DFT results

MgGa12 (space group Im-3), neutral B interstitial, 52-atom cell, Mg-rich | HSE06 (remark: doubtful: it includes the strain energy of another functional's geometry) | E_form 2.04 eV